Crystal  Symmetry  Method  Shear modulus [GPa]  Young's modulus [GPa]
K28H26O  Cm  r2SCAN+rVV10  11  26
tetragonal Sm₂DyAu₃Sb₄  I-42d  DFT-r2SCAN  43  111
ZnIn4As4Te  Cc  DFT-r2SCAN  27  68
rhombohedral CsLuO₂  R-3m  DFT-r2SCAN  52  132
triclinic Sn₈W₈O₃₃  P1  r2SCAN+U  38  99
trigonal Zr₂Ni₃Pd₃  P3m1  DFT-r2SCAN  84  219
rhombohedral KScSeS  R3m  r2SCAN+rVV10  33  81
cubic Y₃MgN  Pm-3m  r2SCAN+rVV10  54  131